Computed values

| Compound | Space group | Theory | Vibrational free energy F_vib at T = 50 K [meV atom⁻¹] | Vibrational free energy F_vib at T = 100 K [meV atom⁻¹] | Vibrational free energy F_vib at T = 200 K [meV atom⁻¹] | Vibrational free energy F_vib at T = 298 K [meV atom⁻¹] | Vibrational free energy F_vib at T = 600 K [meV atom⁻¹] | Vibrational free energy F_vib at T = 1000 K [meV atom⁻¹] |
|---|---|---|---|---|---|---|---|---|
| RuCuCa2O6 | P21/c, No. 14 | r2SCAN | 61 | 60 | 51 | 35 | -52 | -224 |
| pyrochlore Sn2Eu2O7 | - | r2SCAN | 62 | 60 | 50 | 33 | -58 | -235 |
| B1 CaPo | - | r2SCAN+rVV10 | 19 | 11 | -18 | -59 | -228 | -513 |
| Cd2SeS | P3m1, No. 156 | r2SCAN+rVV10 | 26 | 20 | -6 | -42 | -196 | -459 |
| YAlC | Cmcm | r2SCAN+rVV10 | 60 | 59 | 50 | 33 | -57 | -232 |
| Bi2Rh2NbY | Pmn21, No. 31 | r2SCAN | 26 | 21 | -1 | -34 | -179 | -431 |
| Ta12O29 | C2/m, No. 12 | r2SCAN | 68 | 66 | 57 | 40 | -48 | -219 |
| Nb3Si | I-4 | r2SCAN | 39 | 36 | 21 | -4 | -122 | -338 |